When a Mo-on-Ba substitution in tetragonal barium titanium oxide (P4mm) is calculated with r2SCAN with HSE06 band edges (remark: the perfect host is probably unstable at 0 K; a charge may not be stable), the zero phonon line (hole capture at charge +3) is 1.91 eV, the relaxation energy (hole capture at charge +3) is 0.78 eV, the mean phonon energy (hole capture at charge +3) is 70 meV, the lower bound on the Huang Rhys factor (hole capture at charge +3) is 11.2, the classical barrier to nonradiative capture (hole capture at charge +3) is 0.41 eV and the emission width at 300 K (hole capture at charge +3) is 0.59 eV.

When a Cr-on-Hf substitution in tetragonal hafnium dioxide is calculated with r2SCAN with HSE06 band edges (remark: this method missed its lab check on levels), the zero phonon line (electron capture at charge 0) is 3.88 eV, the relaxation energy (electron capture at charge 0) is 1.97 eV, the mean phonon energy (electron capture at charge 0) is 55 meV, the lower bound on the Huang Rhys factor (electron capture at charge 0) is 35.6, the classical barrier to nonradiative capture (electron capture at charge 0) is 0.46 eV and the emission width at 300 K (electron capture at charge 0) is 0.88 eV.

When a Ta-on-Ti substitution in rutile (titania) is calculated with hybrid DFT (HSE06) (remark: this method missed its lab check on levels), the zero phonon line (hole capture at charge 0) is 3.18 eV, the relaxation energy (hole capture at charge 0) is 0.78 eV, the mean phonon energy (hole capture at charge 0) is 83 meV, the lower bound on the Huang Rhys factor (hole capture at charge 0) is 9.4, the classical barrier to nonradiative capture (hole capture at charge 0) is 1.83 eV and the emission peak if radiative (hole capture at charge 0) is 2.40 eV.

We ran hybrid DFT (HSE06) on a Rh-on-Mg substitution in cubic magnesia (MgO) (Fm-3m) and found that its zero phonon line (hole capture at charge 0) is 3.71 eV, its relaxation energy (hole capture at charge 0) is 1.54 eV, its mean phonon energy (hole capture at charge 0) is 69 meV, its lower bound on the Huang Rhys factor (hole capture at charge 0) is 22.3, its classical barrier to nonradiative capture (hole capture at charge 0) is 0.76 eV and its emission peak if radiative (hole capture at charge 0) is 2.16 eV.

We ran DD-RSH-CAM on a Mo-on-Y substitution in monoclinic YAl₃N₄ (Cm) (alloy with an ordered atomic arrangement) and found that its zero phonon line (hole capture at charge +1) is 2.25 eV, its relaxation energy (hole capture at charge +1) is 0.73 eV, its mean phonon energy (hole capture at charge +1) is 86 meV, its lower bound on the Huang Rhys factor (hole capture at charge +1) is 8.5, its classical barrier to nonradiative capture (hole capture at charge +1) is 0.78 eV and its emission peak if radiative (hole capture at charge +1) is 1.52 eV.

We ran DD-RSH-CAM on a Cl-on-F substitution in tetragonal magnesium difluoride (remark: a charge may not be stable) and found that its zero phonon line (electron capture at charge +1) is 9.63 eV, its relaxation energy (electron capture at charge +1) is 1.61 eV, its mean phonon energy (electron capture at charge +1) is 59 meV, its lower bound on the Huang Rhys factor (electron capture at charge +1) is 27.4, its classical barrier to nonradiative capture (electron capture at charge +1) is 10.02 eV and its emission peak if radiative (electron capture at charge +1) is 8.02 eV.

When a Ca-on-Si substitution in 3C-carborundum (F-43m) is calculated with hybrid DFT (HSE06), the zero phonon line (hole capture at charge -1) is 1.24 eV, the relaxation energy (hole capture at charge -1) is 0.43 eV, the mean phonon energy (hole capture at charge -1) is 58 meV, the lower bound on the Huang Rhys factor (hole capture at charge -1) is 7.3, the classical barrier to nonradiative capture (hole capture at charge -1) is 0.39 eV and the emission peak if radiative (hole capture at charge -1) is 0.81 eV.

When a Mg-on-Si substitution in α-trisilicon tetranitride (P31c) (Wyckoff position 6c, coordinated by 4 N at an average distance of 1.73 Å) is calculated with r2SCAN with HSE06 band edges + a polaron self-interaction correction, the zero phonon line (electron capture at charge -1) is 4.23 eV, the relaxation energy (electron capture at charge -1) is 0.84 eV, the mean phonon energy (electron capture at charge -1) is 95 meV, the lower bound on the Huang Rhys factor (electron capture at charge -1) is 8.9, the classical barrier to nonradiative capture (electron capture at charge -1) is 3.41 eV and the emission width at 300 K (electron capture at charge -1) is 0.68 eV.

We ran DD-RSH-CAM on interstitial C in AlSb (F-43m) (remark: a lower state may be missing; a charge may not be stable; this method missed its lab check on levels) and found that its zero phonon line (hole capture at charge -1) is 1.02 eV.

When the Pd interstitial in B-tantalum(V) oxide (C2/c) is calculated with DD-RSH-CAM (remark: a lower state may be missing; a charge may not be stable; this method missed its lab check on levels), the zero phonon line (electron capture at charge +3) is 3.29 eV, the relaxation energy (electron capture at charge +3) is 1.48 eV, the mean phonon energy (electron capture at charge +3) is 77 meV, the lower bound on the Huang Rhys factor (electron capture at charge +3) is 19.4, the classical barrier to nonradiative capture (electron capture at charge +3) is 0.55 eV and the emission peak if radiative (electron capture at charge +3) is 1.81 eV.

We ran hybrid DFT (HSE06) on a Ti-on-Al substitution in monoclinic Al₇BN₈ (Cm) (ordered alloy, Wyckoff position 4b, coordinated by 4 N at an average distance of 1.90 Å) (remark: this method missed its lab check on levels) and found that its zero phonon line (hole capture at charge 0) is 3.12 eV, its relaxation energy (hole capture at charge 0) is 0.83 eV, its mean phonon energy (hole capture at charge 0) is 90 meV, its lower bound on the Huang Rhys factor (hole capture at charge 0) is 9.2, its classical barrier to nonradiative capture (hole capture at charge 0) is 1.58 eV and its emission peak if radiative (hole capture at charge 0) is 2.29 eV.

When the Ni interstitial in 2H-molybdenum(IV) selenide is calculated with DD-RSH-CAM (remark: a lower state may be missing; this method missed its lab check on levels), the zero phonon line (hole capture at charge +1) is 0.85 eV and the relaxation energy (hole capture at charge +1) is 0.75 eV.

We ran hybrid DFT (HSE06) on C on F's site in alpha-AlF3 (R-3c) and found that its zero phonon line (electron capture at charge +1) is 5.51 eV, its relaxation energy (electron capture at charge +1) is 2.56 eV, its mean phonon energy (electron capture at charge +1) is 76 meV, its classical barrier to nonradiative capture (electron capture at charge +1) is 0.85 eV, its emission peak if radiative (electron capture at charge +1) is 2.95 eV and its emission width at 300 K (electron capture at charge +1) is 1.10 eV.

We ran r2SCAN with HSE06 band edges on interstitial Ti in zinc-blende GaAs (F-43m) (remark: a lower state may be missing) and found that its zero phonon line (electron capture at charge +2) is 0.92 eV, its relaxation energy (electron capture at charge +2) is 0.11 eV, its mean phonon energy (electron capture at charge +2) is 26 meV, its lower bound on the Huang Rhys factor (electron capture at charge +2) is 4.2, its classical barrier to nonradiative capture (electron capture at charge +2) is 1.53 eV and its emission width at 300 K (electron capture at charge +2) is 0.18 eV.

When the Fe interstitial in zinc-blende aluminium phosphide (F-43m) is calculated with DD-RSH-CAM (remark: a lower state may be missing; this method missed its lab check on levels), the zero phonon line (hole capture at charge +1) is 1.46 eV, the relaxation energy (hole capture at charge +1) is 0.25 eV, the mean phonon energy (hole capture at charge +1) is 43 meV, the lower bound on the Huang Rhys factor (hole capture at charge +1) is 5.8, the classical barrier to nonradiative capture (hole capture at charge +1) is 1.47 eV and the emission peak if radiative (hole capture at charge +1) is 1.21 eV.

We ran r2SCAN with HSE06 band edges on interstitial Si in zinc-blende CdS (F-43m) (remark: a lower state may be missing; the guest may have taken a host atom's site; an unsure finite-size correction) and found that its zero phonon line (hole capture at charge +3) is 1.47 eV, its relaxation energy (hole capture at charge +3) is 0.79 eV and its emission width at 300 K (hole capture at charge +3) is 0.49 eV.

When interstitial Ag in monoclinic ZrO2 (P21/c) is calculated with hybrid DFT (HSE06) (remark: a lower state may be missing; this method missed its lab check on levels), the zero phonon line (electron capture at charge +2) is 3.67 eV, the relaxation energy (electron capture at charge +2) is 1.45 eV, the mean phonon energy (electron capture at charge +2) is 60 meV, the classical barrier to nonradiative capture (electron capture at charge +2) is 0.85 eV, the emission peak if radiative (electron capture at charge +2) is 2.22 eV and the emission width at 300 K (electron capture at charge +2) is 0.77 eV.

When a Ge-on-C substitution in orthorhombic silicon carbodiimide nitride (Si₂CN₄) (Aea2) is calculated with DD-RSH-CAM, the zero phonon line (hole capture at charge -1) is 3.76 eV, the relaxation energy (hole capture at charge -1) is 1.19 eV, the mean phonon energy (hole capture at charge -1) is 73 meV, the classical barrier to nonradiative capture (hole capture at charge -1) is 1.39 eV, the emission peak if radiative (hole capture at charge -1) is 2.57 eV and the emission width at 300 K (hole capture at charge -1) is 0.74 eV.

When a B-on-Al substitution in α-aluminium oxide is calculated with r2SCAN with HSE06 band edges + a polaron self-interaction correction, the zero phonon line (electron capture at charge +1) is 6.24 eV, the relaxation energy (electron capture at charge +1) is 1.40 eV, the mean phonon energy (electron capture at charge +1) is 79 meV, the lower bound on the Huang Rhys factor (electron capture at charge +1) is 17.7, the classical barrier to nonradiative capture (electron capture at charge +1) is 4.21 eV and the emission width at 300 K (electron capture at charge +1) is 0.82 eV.

We ran DD-RSH-CAM on a Br-on-O substitution in beta-gallia (C2/m) (4i site, CN = 3 (Ga), mean d = 1.91 Å) (remark: the carriers may be the host's own; a charge may not be stable; this method missed its lab check on levels) and found that its zero phonon line (electron capture at charge +2) is 4.91 eV, its relaxation energy (electron capture at charge +2) is 1.19 eV, its mean phonon energy (electron capture at charge +2) is 47 meV, its lower bound on the Huang Rhys factor (electron capture at charge +2) is 25.2, its classical barrier to nonradiative capture (electron capture at charge +2) is 2.92 eV and its emission peak if radiative (electron capture at charge +2) is 3.73 eV.

When the N interstitial in 2H-molybdenum(IV) sulfide is calculated with DD-RSH-CAM (remark: a lower state may be missing; this method missed its lab check on levels), the zero phonon line (electron capture at charge 0) is 0.79 eV, the relaxation energy (electron capture at charge 0) is 0.11 eV, the mean phonon energy (electron capture at charge 0) is 39 meV, the lower bound on the Huang Rhys factor (electron capture at charge 0) is 3.0, the classical barrier to nonradiative capture (electron capture at charge 0) is 0.99 eV and the emission peak if radiative (electron capture at charge 0) is 0.67 eV.

When a H-on-O substitution in triclinic hafnium zirconate (HfZrO₄) (P-1) (ordered alloy, 2i site coordinated by 1 Hf, 2 Zr and 1 O, mean distance 2.20 Å) is calculated with hybrid DFT (HSE06) (remark: the carriers may be the host's own; a charge may not be stable; this method missed its lab check on levels), the zero phonon line (hole capture at charge 0) is 5.12 eV, the relaxation energy (hole capture at charge 0) is 0.78 eV, the mean phonon energy (hole capture at charge 0) is 77 meV, the lower bound on the Huang Rhys factor (hole capture at charge 0) is 10.1, the classical barrier to nonradiative capture (hole capture at charge 0) is 6.05 eV and the emission peak if radiative (hole capture at charge 0) is 4.34 eV.

When a Mo-on-Y substitution in cubic yttrium(III) oxide (substitutional site 8a, coordination number 6 with O ligands, mean bond length at the site 2.28 Å) is calculated with hybrid DFT (HSE06), the zero phonon line (electron capture at charge +2) is 3.06 eV, the relaxation energy (electron capture at charge +2) is 1.12 eV, the mean phonon energy (electron capture at charge +2) is 77 meV, the lower bound on the Huang Rhys factor (electron capture at charge +2) is 14.6, the classical barrier to nonradiative capture (electron capture at charge +2) is 0.83 eV and the emission peak if radiative (electron capture at charge +2) is 1.93 eV.

When a Rh-on-Ga substitution in rhombohedral IGZO (ZnInGaO₄) (R3m) is calculated with r2SCAN with HSE06 band edges, the zero phonon line (electron capture at charge +1) is 1.57 eV, the relaxation energy (electron capture at charge +1) is 0.61 eV, the mean phonon energy (electron capture at charge +1) is 68 meV, the lower bound on the Huang Rhys factor (electron capture at charge +1) is 9.0, the classical barrier to nonradiative capture (electron capture at charge +1) is 0.37 eV and the emission width at 300 K (electron capture at charge +1) is 0.52 eV.

When a Li-on-Ge substitution in zinc-blende GeSi (F-43m) is calculated with r2SCAN with HSE06 band edges (remark: not converged with the cell's size; a charge may not be stable), the zero phonon line (hole capture at charge -2) is 0.85 eV, the relaxation energy (hole capture at charge -2) is 0.09 eV, the mean phonon energy (hole capture at charge -2) is 32 meV, the lower bound on the Huang Rhys factor (hole capture at charge -2) is 2.8, the classical barrier to nonradiative capture (hole capture at charge -2) is 1.63 eV and the emission width at 300 K (hole capture at charge -2) is 0.17 eV.

When a Ti-on-B substitution in cubic boron nitride (BN) (F-43m) is calculated with r2SCAN with HSE06 band edges (remark: this method missed its lab check on levels), the zero phonon line (hole capture at charge 0) is 3.65 eV, the relaxation energy (hole capture at charge 0) is 0.51 eV, the mean phonon energy (hole capture at charge 0) is 127 meV, the lower bound on the Huang Rhys factor (hole capture at charge 0) is 4.0, the classical barrier to nonradiative capture (hole capture at charge 0) is 4.87 eV and the emission width at 300 K (hole capture at charge 0) is 0.60 eV.

When interstitial C in In4AsP3 (P-43m) (an ordered alloy) is calculated with hybrid DFT (HSE06) (remark: a lower state may be missing; this method missed its lab check on levels), the zero phonon line (electron capture at charge +1) is 0.60 eV, the relaxation energy (electron capture at charge +1) is 0.36 eV, the mean phonon energy (electron capture at charge +1) is 57 meV and the classical barrier to nonradiative capture (electron capture at charge +1) is 0.04 eV.

When a Co-on-Ti substitution in tetragonal lead titanium oxide is calculated with hybrid DFT (HSE06) (remark: this method missed its lab check on levels), the zero phonon line (electron capture at charge -1) is 1.80 eV, the relaxation energy (electron capture at charge -1) is 1.15 eV, the mean phonon energy (electron capture at charge -1) is 74 meV, the lower bound on the Huang Rhys factor (electron capture at charge -1) is 15.6 and the classical barrier to nonradiative capture (electron capture at charge -1) is 0.09 eV.

We ran DD-RSH-CAM on Ce on La's site in hexagonal La2O3 (P-3m1) (remark: not checked against measurements) and found that its zero phonon line (hole capture at charge 0) is 3.53 eV, its relaxation energy (hole capture at charge 0) is 1.57 eV, its mean phonon energy (hole capture at charge 0) is 56 meV, its lower bound on the Huang Rhys factor (hole capture at charge 0) is 27.9, its classical barrier to nonradiative capture (hole capture at charge 0) is 0.61 eV and its emission peak if radiative (hole capture at charge 0) is 1.96 eV.

We ran r2SCAN with HSE06 band edges on interstitial Mo in zinc-blende GaP (F-43m) (remark: a lower state may be missing) and found that its zero phonon line (electron capture at charge +1) is 1.30 eV, its relaxation energy (electron capture at charge +1) is 0.17 eV, its mean phonon energy (electron capture at charge +1) is 31 meV, its lower bound on the Huang Rhys factor (electron capture at charge +1) is 5.4, its classical barrier to nonradiative capture (electron capture at charge +1) is 1.91 eV and its emission width at 300 K (electron capture at charge +1) is 0.23 eV.

We ran DD-RSH-CAM on I on As's site in zinc-blende AlAs (F-43m) (remark: a charge may not be stable) and found that its zero phonon line (hole capture at charge +1) is 1.77 eV, its relaxation energy (hole capture at charge +1) is 0.55 eV, its mean phonon energy (hole capture at charge +1) is 24 meV, its lower bound on the Huang Rhys factor (hole capture at charge +1) is 22.7, its classical barrier to nonradiative capture (hole capture at charge +1) is 0.68 eV and its emission peak if radiative (hole capture at charge +1) is 1.22 eV.

We ran r2SCAN with HSE06 band edges on Ru on Al's site in wurtzite AlN (P63mc) and found that its zero phonon line (hole capture at charge 0) is 2.93 eV, its relaxation energy (hole capture at charge 0) is 0.71 eV, its mean phonon energy (hole capture at charge 0) is 79 meV, its lower bound on the Huang Rhys factor (hole capture at charge 0) is 9.1, its classical barrier to nonradiative capture (hole capture at charge 0) is 1.72 eV and its emission width at 300 K (hole capture at charge 0) is 0.59 eV.